YGeSe (I4/mmm); r²SCAN; average volume per atom: 22.6 A^3/atom